Computed values

At the DD-r2SCAN level, an interstitial W atom (W_i) in baddeleyite-type hafnium oxide (net magnetization 1 μB (q = -1), 0 μB (q = -2)) (remark: such values missed their lab check) shows a vertical optical transition energy for electron ionization at q = -2 of 1.71 eV.